First-principles data

trigonal Ga6NP5 (space group No. 156), neutral V_P center (site 5 of 5), relative to the pure elements, supercell of 48 atoms / PET-OMat-S (machine-learned potential) / formation energy 2.85 eV